Calculated properties

## B substituting for Si at the (011) twin boundary in C54 TiSi2, solute coverage 0.88 nm⁻², axes a < b < c
PBEsol results
remark: not checked against measurements
segregation energy relative to the equivalent site in bulk TiSi2 (negative if bound), most stable site: -0.54 eV